PET-OMAD-S (machine-learned potential) predicts that rhombohedral Nb2Ge3C5 in #160 has a second-order elastic constant C44 of 52.35 GPa, a Hill-averaged Poisson ratio of 0.306, an isotropic aggregate VP of 6.857 km s⁻¹, a vt (polycrystal) of 3.627 km s⁻¹ and a θD^el of 515.4 K.
SevenNet-l3i5 (machine-learned potential) gives tetragonal Ca2ZrHfO6 in #123 a second-order elastic constant C44 of 62.12 GPa, a Hill-averaged Poisson ratio of 0.277, an isotropic aggregate VP of 7.268 km s⁻¹, a vt (polycrystal) of 4.036 km s⁻¹ and a θD^el of 553.7 K.
DFT (PBEsol) predicts that rock-salt TiB has a second-order elastic constant C44 of 43.96 GPa, a Hill-averaged Poisson ratio of 0.303, an isotropic aggregate VP of 8.292 km s⁻¹, a vt (polycrystal) of 4.411 km s⁻¹ and a θD^el of 653.5 K. In the lab, TiB (Pnma) shows a Debye temperature of 662 K (calorimetric, traces of TiB2, low-temperature specific heat).
PET-OMat-S (machine-learned potential) predicts that hexagonal Zr2NbC in #194 has a second-order elastic constant C44 of 20.84 GPa, a Hill-averaged Poisson ratio of 0.413, an isotropic aggregate VP of 4.992 km s⁻¹, a vt (polycrystal) of 1.921 km s⁻¹ and a θD^el of 250.3 K.